## bare non-crystalline InGaZnO₄, surface Zn atom (bonded to 3 O, and to C of the adsorbate; 1.5 Å below the adsorbate-free surface's top heavy atom) beside intact adsorbed MgCp2, at a coverage of 0.86/nm²
r2SCAN ΔSCF on r2SCAN+rVV10 geometries results
remark: its lab check passed, but had no case like this; one small patch, and a learned potential made the glass; partly dissociated, with a bond stretched by over 18%; its calibration, in a metal, may not carry over; at best metastable, as a reacted form is lower
Zn 2p3/2 XPS binding energy referred to the vacuum level of the surface before adsorption and calibrated to a single measured peak: 1027.38 eV

## fcc Ir Σ11 (113)[1-10] symmetric tilt GB with S at the boundary, taking the place of iridium atoms, 2.72 solute atoms per square nanometre
PBEsol + Landauer transport results
remark: the same calculation in r2SCAN missed its lab check on pure metals' clean boundaries; may not be converged
excess specific resistance relative to the clean boundary: 0.149 fΩ m²
specific resistance: 0.427 fΩ m²
average reflection probability R: 46.7 %
Landauer conductance per unit cross-sectional area: 1.093 ×10¹⁵ S/m²

## alpha-quartz SiO₂ (P3₂21, No. 154), Si-site Bi
HSE06 results
remark: a further charge may be stable; this method missed its lab check
highest stable charge state: 1 e

## the aqueous conversion of [WO(O2)3]²⁻ (pentagonal bipyramidal, singlet, ligand bound by 6 O) to [WO(HO2)(O2)2(OH)]²⁻ (pentagonal bipyramidal, singlet, ligand bound by 5 O, protonated at O), balanced by liquid water; ligand, in any protonation state: peroxide
ωB97M-V/SMD//B3LYP-D4 with 12 explicit outer waters and a learned potential's vibrations results
remark: not checked against measurements; unsure by about 10 kJ/mol
standard Gibbs energy difference (products − reactants) at 25 °C: 8.0 kJ mol⁻¹

## wurtzite-phase Al₀.₇₅Y₀.₂₅N (0001) layer between two grounded Ta-terminated TaN (111) contacts, 8-cation-layer film, minority cations ordered in zigzag chains, NaCl-type TaN electrodes strained to the film's lattice, monodomain, sharp interfaces
RPBE on r2SCAN+rVV10 geometries results
remark: not checked against measurements; the electrode is strained by up to 7.8%; an electrode reconstructed
Ez in the film (+z along the out-of-plane polarization): 2.1 MV/cm

## 4H-SiC (P6₃mc, No. 186), pair made of C-site F and a C vacancy, 4H polytype, charge +1, on the C site with 4 Si at 1.89 Å and the C site with 4 Si at 1.88 to 1.90 Å, atom: C with 4 Si at 1.89 to 1.96 Å, 2.9 Å from the defect
HSE06 ΔSCF on r2SCAN geometries results
remark: such values missed their lab check
C 1s binding energy shift with respect to the corresponding site in the pristine bulk: 0.59 eV
ΔEB(C 1s) relative to the perfect-crystal C site average: 0.62 eV

## missing O atom near the interface of amorphous HfO₂ with amorphous In₃GaZn₂O₈, 0.8 Å into the amorphous HfO2 from interface 1, total charge +2, reaction: H in the O vacancy + H on a nearby anion → the vacancy + H2
r2SCAN + harmonic transition-state theory results
remark: one path at one site in one model; the reactants have a lower arrangement; only H's modes are counted, with one too many at the saddle; no tunnelling; not checked against measurements
forward-rate isotope ratio, H over D, at T = 125 °C: 0.9
forward-rate isotope ratio, H over D, at T = 400 °C: 1.0

## amorphous ternary oxide containing indium and gallium in a mole ratio of 2 to 1, In atom (bonded to 5 O at 2.09 to 2.27 Å), undefected host, quenched structure no. 1
LAK on r2SCAN geometries results
remark: such values missed their lab check, which had only other elements; a learned potential made the glass
C_Q (e²qQ/h) of ¹¹⁵In: 237 MHz

## hydrogen atom replacing selenium in a free-standing 1T-HfSe₂ monolayer
dielectric-dependent range-separated hybrid r2SCAN results
equilibrium charge state at midgap: 1 e
most positive stable charge state: 1 e
lower limit of the stable charge-state range: 0.00 e

## Al₅Y₃O₁₂ garnet, Y-site Ge, Δμi = 0 for all elements, relative to the elemental phases
r2SCAN with HSE06 band edges results
remark: not checked against measurements
formation energy (EF = Eg/2): 8.38 eV
thermodynamically stable charge state at EF = E_VBM + Eg/2: 1 e

## bare NiAl(110), surface Ni atom (bonded to 6 Al and 4 Ni, and to Se of the adsorbate; level with the adsorbate-free surface's top heavy atom) beside intact adsorbed H2Se, coverage 1.08 per nm²
RPBE ΔSCF on r2SCAN+rVV10 geometries results
remark: its lab check passed, but had no case like this; at best metastable, as a reacted form is lower
binding energy Eb of the nickel 2p3/2 level with respect to the Fermi energy after calibration to one experimental line: 852.73 eV
Ni 2p3/2 BE shift from the substrate signal: -0.14 eV

## *NH₃ → *NH₂ + *H on the Hf/N-terminated HfN(100) facet
harmonic transition-state theory on RPBE//rev-vdW-DF2 results
remark: the program warned about an electronic state
log10 kf(200 °C) in s⁻¹: 2.2
log10 kf(300 °C) in s⁻¹: 3.9
log10 kf(400 °C) in s⁻¹: 5.1
common logarithm of the rate constant of the back reaction in s⁻¹ per site, at 300 °C and unit coverages: -0.3
log10 of the reactive sticking coefficient at 300 °C: -6.6